With r2SCAN, we obtain for K2PbSi4O10 (P-1) a mean Bader charge on potassium atoms of 0.88 e, a mean Bader charge on lead atoms of 1.42 e, a mean Bader charge on silicon atoms of 3.33 e and a mean Bader charge on oxygen atoms of -1.65 e.
Calculations on TlInICl (R3m) with r²SCAN+rVV10 yield an energy separation ΔE to the next valence band of 1.61 eV.
Calculations on HgGa2I2 (R-3m) with r²SCAN+rVV10 yield a mean Bader basin volume V_Bader of Hg of 28.3 Å3, a mean Bader basin volume V_Bader of Ga of 19.7 Å3 and a mean Bader basin volume V_Bader of I of 45.9 Å3.
With r2SCAN, we obtain for Y3Zn2Al4 (C2/m) a mean Bader charge on yttrium atoms of 1.51 e, a mean Bader charge on zinc atoms of -1.46 e and a mean Bader charge on aluminum atoms of -0.40 e.
With r²SCAN+U, we obtain for Pu4Cl5F4 (I4/m) a minimum Pu–F interatomic distance of 2.45 Å and a minimum Pu–Cl interatomic distance of 2.95 Å.
Calculations on CoCuSb (P4/nmm) with r2SCAN yield a Co-3d N(EF) per eV per Co atom of 0.54, a Cu-3d N(EF) per eV per Cu atom of 0.098, a Sb-5s N(EF) per eV per Sb atom of 0.022 and a Sb-5p N(EF) per eV per Sb atom of 0.28.
Calculations on NaMgH3 (Pnma) with r²SCAN shifted to the HSE06 gap yield a threshold energy for direct absorption of 1 per micrometer of 5.14 eV, a calculated offset of the absorption onset above the band gap of 0.61 eV, a threshold energy for direct absorption of 10 per micrometer of 5.57 eV, an absorption coefficient at 589 nm from direct transitions of 0.00 per μm and a photovoltaic efficiency limit of a 0.5 μm film from direct optical transitions of 0.0 %.
With r2SCAN, we obtain for Pt6AlGe (P4/mmm) a bulk elastic modulus of 238 GPa.
Calculations on NbI3BrCl (P-1) with r²SCAN+rVV10 yield an absolute value of eQV_zz/h at the bromine nucleus of 101 MHz, a highest-frequency Br NQR line of 50.7 MHz, an electric field gradient Vzz at Cl of 6.47 ×10²¹ V/m², an EFG asymmetry (Cl) of 0.04, an absolute value of eQV_zz/h at the chlorine nucleus of 12.8 MHz and a highest-frequency Cl NQR line of 6.40 MHz.
With r2SCAN, we obtain for CrFe2Pd9 (P4/mmm) a minimum Fe–Pd interatomic distance of 2.70 Å, a distance between nearest palladium atoms of 2.71 Å and a minimum Cr–Pd interatomic distance of 2.74 Å.
Calculations on CrRhGeO6 (P42nm) with r²SCAN+U yield a Ge 4p electron count per atom (filled states) of 0.9, a centre of gravity of the occupied Ge 4p states with respect to the Fermi energy of -5.89 eV, an O 2p electron count per atom (filled states) of 4.9 and a centre of gravity of the occupied O 2p states with respect to the Fermi energy of -3.99 eV.
Calculations on KGaSi (P-6m2) with r²SCAN shifted to the HSE06 gap yield a calculated offset of the absorption onset above the band gap of 0.43 eV, a threshold energy for direct absorption of 10 per micrometer of 1.02 eV, an absorption coefficient at 589 nm from direct transitions of 33 per μm and a photovoltaic efficiency limit of a 0.5 μm film from direct optical transitions of 12.0 %.
With r2SCAN, we obtain for Y2Ag3In (Fmmm) a CIE 1976 lightness of 80, a color coordinate a* of 3, a color parameter b* of 14 and a chroma (C*ab) of 14.
With r²SCAN shifted to the HSE06 gap, we obtain for SrMnOSe (P21/m) a threshold energy for direct absorption of 1 per micrometer of 3.08 eV, a calculated offset of the absorption onset above the band gap of 0.11 eV, a threshold energy for direct absorption of 10 per micrometer of 3.55 eV, an absorption coefficient at 589 nm from direct transitions of 0.00 per μm and a photovoltaic efficiency limit of a 0.5 μm film from direct optical transitions of 3.8 %.
Calculations on Eu2ZnNiO6 (P21/c) with r²SCAN+U yield a distance to the convex hull of 27 meV per atom and a ρ of 7.90 g cm⁻³.
With r2SCAN, we obtain for CaNiAs (P63/mmc) a net spin moment of 0.07 μB/atom.
With r²SCAN+U, we obtain for Y4NiMn3O12 (P-1) a minimum Mn–O interatomic distance of 1.90 Å, a minimum Ni–O interatomic distance of 2.02 Å and a minimum Y–O interatomic distance of 2.23 Å.
Calculations on C10H19Cl2N5O2 (P21) with r²SCAN+rVV10 yield a distance to the convex hull of 134 meV per atom, a crystal binding energy relative to isolated atoms of 4.40 eV/atom and a ρ of 1.43 g cm⁻³.
Calculations on CaFe4(PO4)4 (P-1) with r²SCAN+U yield a minimum P–O interatomic distance of 1.53 Å, a minimum Fe–O interatomic distance of 1.87 Å and a minimum Ca–O interatomic distance of 2.34 Å.
With r2SCAN, we obtain for Fe6IrGe (R-3m) an enthalpy of formation of -0.08 eV/atom.
Calculations on RbHgPd2F8 (P-1) with r2SCAN yield a VBM offset between the two spin channels of 0.50 eV and an energy separation between the spin-up and spin-down conduction band minima of 1.44 eV.
With r2SCAN, we obtain for Zr2RuZn3 (R-3m) a mean Bader charge on zirconium atoms of 1.29 e, a mean Bader charge on ruthenium atoms of -1.35 e and a mean Bader charge on zinc atoms of -0.41 e.
Calculations on Y13Sc3 (Amm2) with r2SCAN yield a logarithmic volume derivative of the magnetic moment of 0.44 and a hydrostatic bulk modulus of 42.7 GPa.
With HSE06, we obtain for Ca3SiO4Cl2 (P21/c) a calculated Eg of 6.29 eV.
Calculations on VIr5 (Cmmm) with r2SCAN yield a single-crystal elastic constant C44 of 262 GPa, a single-crystal elastic constant C55 of 279 GPa and a single-crystal elastic constant C66 of 265 GPa.
Calculations on ordered ZrCuSiAs0.5P0.5 (P4mm) with r2SCAN yield an interband part of Im ε(ω) at a photon energy of 3 eV of 15 and an interband part of Im ε(ω) at a photon energy of 5 eV of 13.
In experiments on K2Se (Fm-3m), the density is 2.29 g/cm³. With r²SCAN+rVV10, we obtain for antifluorite K2Se a G of 8.6 GPa, a Young's modulus of 22.4 GPa, a lateral contraction ratio ν of 0.30, a ρ of 2.35 g cm⁻³, a hydrostatic bulk modulus of 18.6 GPa and a universal anisotropy factor AU of 0.06.
Calculations on C10H10N4O2 (C2/c) with r²SCAN+rVV10 yield a single-crystal elastic constant C46 of -0.4 GPa.
Calculations on Np2PuS6 (Immm) with r2SCAN yield an electron DOS effective mass of 7.0 m₀, an electron effective density of states (Nc) at 300 K of 4.6e+20 cm^-3, an energy separation to the next conduction band of the same spin of 0.04 eV, a ΔE from CBM to opposite-spin CBM of 1.26 eV, an effective hole mass of 1.3 m₀ and a hole DOS effective mass of 1.2 m₀.
With HSE06, we obtain for Tl2GeBr4 (C2/m) a calculated min. direct gap of 2.19 eV, a calculated band gap with SOC of 2.09 eV and a calculated SOC-corrected minimum direct gap of 2.09 eV.
With r2SCAN, we obtain for ordered Na0.5Li0.5CeS2 (Imma) a hole effective mass along the a axis of 33 m₀.
With r²SCAN+rVV10, we obtain for HgNp2Cl6 (C2/m) an abs(m_spin) on Np (SOC) of 3.53 Bohr magnetons.